Al(N(CH3)2)3 adsorbed on Al/Co-terminated CoAl(110) by r²SCAN+rVV10//rev-vdW-DF2 (remark: the same calculation in rev-vdW-DF2 missed its lab check on binding energies; the slab's lower magnetic state isn't used) => harmonic Gibbs free energy of adsorption at 10 Pa and 200 °C -1.18 eV, harmonic Gibbs free energy of adsorption at 10 Pa and 300 °C -0.87 eV, harmonic Gibbs free energy of adsorption at 10 Pa and 400 °C -0.57 eV
W (space group Im-3m), Ag on W's site at the 1/2⟨111⟩ screw dislocation, Burgers vector 1/2⟨111⟩, line along ⟨111⟩, one defect per 8.2 Å of line by DFT (PBEsol) => nearest-neighbor distance of Ag at the dislocation core 2.7 Å, Loewdin partial charge of the silver atom at the dislocation core 0.60 e, distance of the lowest-energy site from the dislocation core centre 1.5 Å, ΔV/V (Voronoi) of its most favorable site in the clean core 3.4 %
reaction CoCp(CO)2(g) + 2 SiH4(g) → CoSi2(s) + 5/2 C2H2(g) + 2 CO(g) + 4 H2(g) by r²SCAN+rVV10//rev-vdW-DF2 (remark: this method missed its lab check, putting depositions too far uphill) => ZPE-uncorrected reaction energy (electronic energies only) 5.57 eV, free energy of reaction, ΔGr, at 200 °C and a partial pressure of 1 bar for each gas 1.58 eV, free energy of reaction, ΔGr, at 300 °C and a partial pressure of 1 bar for each gas 0.84 eV, free energy of reaction, ΔGr, at 400 °C and a partial pressure of 1 bar for each gas 0.09 eV
amorphous-phase SiO2, one He atom, at one cell's lowest site, centred 3.05 Å from the nearest atom of the undisturbed glass, closest contact He to O 3.06 Å by r²SCAN on r²SCAN+rVV10 geometries (remark: not checked against measurements; a learned potential made the glass) => E_sol (vs. free gas, < 0 if bound) -0.01 eV
anatase TiO2 (space group I41/amd), interstitial Ag, with the pure elements as reservoirs by r²SCAN with HSE06 band edges (remark: a lower state may be missing; not checked against measurements) => midgap formation energy 1.70 eV, defect charge state q (EF at midgap) 2 e
Pd interstitial within a freestanding 2H-WSe2 monolayer by HSE06 hybrid DFT (remark: the same atoms are lower as another defect; not checked against measurements) => binding energy of the free neutral atom to the sheet (positive if bound) -2.38 eV
TiSi (titanium monosilicide) (space group Pnma), freestanding (100) thin film (t = 0.33 nm), 4 atomic layers, both faces Ti-terminated and cut 0.86 Å above the next Si layer by RPBE on rescaled r²SCAN geometries (remark: not checked against measurements) => energy per atom relative to the bulk crystal at 0 K 1.209 eV/atom, energy relative to bulk, normalised to the nominal surface area (T = 0 K) 2.09 J/m2
Hf(NMe2)4 adsorbed on β-Si3N4(0001) with 6.0 OH and 6.0 NH per nm², coverage 0.67 per nm², reacted: HfC8H25N4 (with H from the surface, on O) by rev-vdW-DF2//r²SCAN+rVV10 (remark: not checked against measurements; the surface is metastable, as it has a lower form; other products may be lower) => reactive adsorption energy relative to the gas-phase molecule (negative = exothermic) -1.78 eV
CuAu-I ordered As2GaIn (space group P-4m2), diffusion of interstitial lanthanum, an ordered alloy, path: the lowest for long-range travel within one plane, charge +3 by r2SCAN meta-GGA (remark: a rival form or path lies close; not checked against measurements) => lowest eigenvalue of the saddle-point elastic dipole tensor relative to the orientation-averaged ground state (positive for lattice expansion) -3.3 eV, second-largest eigenvalue of the migration dipole tensor P_sad − ⟨Pgs⟩, ground state averaged over its orientations, positive sign for dilation -0.5 eV, highest principal value of the activation elastic dipole tensor (saddle point minus orientation-averaged ground state, positive for expansion) 5.5 eV
gas-phase ion-pair formation e⁻ + TiPhCl3 → TiPhCl2⁺ (rearranged) + Cl⁻ + e⁻ by B2GP-PLYP-D3(BJ)//ωB97X-D3(BJ) (remark: not checked against measurements) => thermochemical reaction threshold ΔE(0 K) 8.16 eV
amorphous In-Ga-Zn-O (In:Ga:Zn = 3:1:2), O atom (bonded to 3 In; 2.68 Å from the defect) at interstitial H (charge -1; as H on metal; nearest metals Ga at 1.6 Å, In at 2.2 Å, Zn at 3.2 Å, Zn at 3.3 Å and Zn at 3.3 Å) by r2SCAN meta-GGA (remark: not checked against measurements; a learned potential made the glass; usually not the lowest form at this charge; without the cell's charged background, about 0.2 eV higher per unit of positive charge; with the core hole its sign may differ) => initial-state O 1s core-level shift (CLS) from the mean O binding energy in the defect-free film -0.65 eV, O 1s BE shift (initial state only, same atom, defective minus pristine) 0.06 eV
reaction RuCl2(CO)3* + Si* → RuCl(CO)3* + SiCl* on Ru/Si-terminated CsCl-type RuSi(110) by r²SCAN+rVV10//rev-vdW-DF2 (remark: this method puts whole depositions too far uphill) => reaction energy with each species adsorbed separately -1.03 eV